{"compound": "hexagonal BN", "system": "N–vacancy defect pair (N_B–V_B), at the measured lattice, charge 0, spin 1/2, about Cs symmetry, nucleus: B with 3 N at 1.39 to 1.49 Å, 1.39 Å from the atom with the most spin", "method": "PBEsol on HSE06 geometries", "a_iso(¹¹B) [MHz]": 11.0, "dipolar hyperfine coupling T of ¹¹B (A∥ = a_iso + 2T) [MHz]": 5.44, "¹¹B nuclear quadrupole coupling eQV_zz/h [MHz]": 3.12, "net spin within the atom's Voronoi cell [electrons]": 0.016}